At the r²SCAN+rVV10 shifted to the HSE06 gap level, BrClINbO (C2) shows a computed excess of the optical onset over the energy gap of 0.10 eV, a direct absorption onset at α = 10 μm⁻¹ of 2.67 eV, a direct absorption coefficient at 589 nm of 0.00 per μm and a limiting efficiency of a 0.5-micrometre-thick solar cell based on the direct absorption spectrum of 17.9 %. At the r²SCAN+rVV10 shifted to the HSE06 gap level, CmPSe4 (P-1) shows a computed excess of the optical onset over the energy gap of 0.42 eV, a direct absorption onset at α = 10 μm⁻¹ of 3.02 eV, a direct absorption coefficient at 589 nm of 0.32 per μm and a limiting efficiency of a 0.5-micrometre-thick solar cell based on the direct absorption spectrum of 14.4 %. According to r²SCAN+rVV10 shifted to the HSE06 gap, HgUCl4 (C2/c) has a computed excess of the optical onset over the energy gap of 0.04 eV, a direct absorption onset at α = 10 μm⁻¹ of 2.80 eV, a direct absorption coefficient at 589 nm of 5.2 per μm and a limiting efficiency of a 0.5-micrometre-thick solar cell based on the direct absorption spectrum of 28.8 %. At the r²SCAN shifted to the HSE06 gap level, BiCrPaO6 (bismuth chromium protactinium oxide) (P-31c) shows a computed excess of the optical onset over the energy gap of 0.10 eV, a direct absorption onset at α = 10 μm⁻¹ of 1.78 eV, a direct absorption coefficient at 589 nm of 0.81 per μm and a limiting efficiency of a 0.5-micrometre-thick solar cell based on the direct absorption spectrum of 24.8 %. At the r²SCAN shifted to the HSE06 gap level, Tl2Au4S3 (thallium gold sulfide) (Pmmn) shows a computed excess of the optical onset over the energy gap of 0.25 eV, a direct absorption onset at α = 10 μm⁻¹ of 2.43 eV, a direct absorption coefficient at 589 nm of 6.0 per μm and a limiting efficiency of a 0.5-micrometre-thick solar cell based on the direct absorption spectrum of 21.5 %. At the r²SCAN+rVV10 shifted to the HSE06 gap level, AsCuSe2 (Pnma) shows a computed excess of the optical onset over the energy gap of 0.01 eV, a direct absorption onset at α = 10 μm⁻¹ of 1.28 eV, a direct absorption coefficient at 589 nm of 38 per μm and a limiting efficiency of a 0.5-micrometre-thick solar cell based on the direct absorption spectrum of 30.1 %. At the r²SCAN+rVV10 shifted to the HSE06 gap level, WMo2Te2Se4 (P3m1) shows a computed excess of the optical onset over the energy gap of 0.65 eV, a direct absorption onset at α = 10 μm⁻¹ of 1.69 eV, a direct absorption coefficient at 589 nm of 17 per μm and a limiting efficiency of a 0.5-micrometre-thick solar cell based on the direct absorption spectrum of 14.6 %. At the r²SCAN+U+rVV10 shifted to the HSE06 gap level, Tl2NiCl5 (thallium nickel chloride) (P4/mmm) shows a computed excess of the optical onset over the energy gap of 0.44 eV, a direct absorption onset at α = 10 μm⁻¹ of 1.71 eV, a direct absorption coefficient at 589 nm of 12 per μm and a limiting efficiency of a 0.5-micrometre-thick solar cell based on the direct absorption spectrum of 21.9 %. According to r²SCAN shifted to the HSE06 gap, NaBiS2 (sodium bismuth sulfide) (R-3m) has a computed excess of the optical onset over the energy gap of 0.44 eV, a direct absorption onset at α = 10 μm⁻¹ of 2.97 eV, a direct absorption coefficient at 589 nm of 0.00 per μm and a limiting efficiency of a 0.5-micrometre-thick solar cell based on the direct absorption spectrum of 11.0 %. At the r²SCAN shifted to the HSE06 gap level, Ag2LaO2PuSe2 (P4mm) shows a computed excess of the optical onset over the energy gap of 0.25 eV, a direct absorption onset at α = 10 μm⁻¹ of 2.83 eV, a direct absorption coefficient at 589 nm of 2.5 per μm and a limiting efficiency of a 0.5-micrometre-thick solar cell based on the direct absorption spectrum of 17.8 %. According to r²SCAN shifted to the HSE06 gap, NaPdF4 (P21/c) has a computed excess of the optical onset over the energy gap of 0.16 eV, a direct absorption onset at α = 10 μm⁻¹ of 2.90 eV, a direct absorption coefficient at 589 nm of 0.00 per μm and a limiting efficiency of a 0.5-micrometre-thick solar cell based on the direct absorption spectrum of 7.5 %. At the r²SCAN+rVV10 shifted to the HSE06 gap level, Fr4CdBi2 intermetallic (R-3m) shows a computed excess of the optical onset over the energy gap of 0.80 eV, a direct absorption onset at α = 10 μm⁻¹ of 2.01 eV, a direct absorption coefficient at 589 nm of 13 per μm and a limiting efficiency of a 0.5-micrometre-thick solar cell based on the direct absorption spectrum of 9.2 %. At the r²SCAN shifted to the HSE06 gap level, K3NaCu2H6 (potassium sodium copper hydride) (P-3m1) shows a computed excess of the optical onset over the energy gap of 0.39 eV, a direct absorption onset at α = 10 μm⁻¹ of 3.77 eV, a direct absorption coefficient at 589 nm of 0.00 per μm and a limiting efficiency of a 0.5-micrometre-thick solar cell based on the direct absorption spectrum of 4.8 %. At the r²SCAN shifted to the HSE06 gap level, Eu2O4Si (Pnma) shows a computed excess of the optical onset over the energy gap of 0.24 eV, a direct absorption onset at α = 10 μm⁻¹ of 3.29 eV, a direct absorption coefficient at 589 nm of 0.00 per μm and a limiting efficiency of a 0.5-micrometre-thick solar cell based on the direct absorption spectrum of 12.6 %. At the r²SCAN+U shifted to the HSE06 gap level, BaTi8O16 (I-4) shows a computed excess of the optical onset over the energy gap of 0.05 eV, a direct absorption onset at α = 10 μm⁻¹ of 1.46 eV, a direct absorption coefficient at 589 nm of 12 per μm and a limiting efficiency of a 0.5-micrometre-thick solar cell based on the direct absorption spectrum of 29.6 %. At the r²SCAN+rVV10 shifted to the HSE06 gap level, Ba2BePuS5 (barium beryllium plutonium sulfide) (Cmc21) shows a computed excess of the optical onset over the energy gap of 0.06 eV, a direct absorption onset at α = 10 μm⁻¹ of 2.17 eV, a direct absorption coefficient at 589 nm of 9.4 per μm and a limiting efficiency of a 0.5-micrometre-thick solar cell based on the direct absorption spectrum of 27.8 %. According to r²SCAN+rVV10 shifted to the HSE06 gap, anti-Ruddlesden-Popper OP2Sr4 (I4/mmm) has a computed excess of the optical onset over the energy gap of 0.07 eV, a direct absorption onset at α = 10 μm⁻¹ of 2.88 eV, a direct absorption coefficient at 589 nm of 2.9 per μm and a limiting efficiency of a 0.5-micrometre-thick solar cell based on the direct absorption spectrum of 21.6 %. According to r²SCAN shifted to the HSE06 gap, Ag3FS (C2/m) has a computed excess of the optical onset over the energy gap of 0.07 eV, a direct absorption onset at α = 10 μm⁻¹ of 2.38 eV, a direct absorption coefficient at 589 nm of 6.2 per μm and a limiting efficiency of a 0.5-micrometre-thick solar cell based on the direct absorption spectrum of 18.6 %. According to r²SCAN shifted to the HSE06 gap, Zr2Pd2AlBi intermetallic (I-42d) has a computed excess of the optical onset over the energy gap of 0.21 eV, a direct absorption onset at α = 10 μm⁻¹ of 1.41 eV, a direct absorption coefficient at 589 nm of 48 per μm and a limiting efficiency of a 0.5-micrometre-thick solar cell based on the direct absorption spectrum of 19.6 %. At the r²SCAN shifted to the HSE06 gap level, LaPd2F8 (lanthanum palladium fluoride) (C2/m) shows a computed excess of the optical onset over the energy gap of 0.02 eV, a direct absorption onset at α = 10 μm⁻¹ of 2.48 eV, a direct absorption coefficient at 589 nm of 0.00 per μm and a limiting efficiency of a 0.5-micrometre-thick solar cell based on the direct absorption spectrum of 5.7 %. At the r²SCAN+U+rVV10 shifted to the HSE06 gap level, Pb2WF8 (lead tungsten fluoride) (P-1) shows a computed excess of the optical onset over the energy gap of 1.10 eV, a direct absorption onset at α = 10 μm⁻¹ of 5.53 eV, a direct absorption coefficient at 589 nm of 0.00 per μm and a limiting efficiency of a 0.5-micrometre-thick solar cell based on the direct absorption spectrum of 2.3 %. According to r²SCAN shifted to the HSE06 gap, Ag2GaS4Sb (Pmn21) has a computed excess of the optical onset over the energy gap of 0.45 eV, a direct absorption onset at α = 10 μm⁻¹ of 2.78 eV, a direct absorption coefficient at 589 nm of 0.00 per μm and a limiting efficiency of a 0.5-micrometre-thick solar cell based on the direct absorption spectrum of 11.0 %. According to r²SCAN shifted to the HSE06 gap + spin-orbit coupling, Ba3SrPtBi2 intermetallic (Immm) has a computed excess of the optical onset over the energy gap of 0.49 eV, a direct absorption onset at α = 10 μm⁻¹ of 1.09 eV, a direct absorption coefficient at 589 nm of 42 per μm and a limiting efficiency of a 0.5-micrometre-thick solar cell based on the direct absorption spectrum of 2.7 %. According to r²SCAN+rVV10 shifted to the HSE06 gap, MgHg2Te3 (Cc) has a computed excess of the optical onset over the energy gap of 0.04 eV, a direct absorption onset at α = 10 μm⁻¹ of 2.17 eV, a direct absorption coefficient at 589 nm of 8.9 per μm and a limiting efficiency of a 0.5-micrometre-thick solar cell based on the direct absorption spectrum of 30.4 %.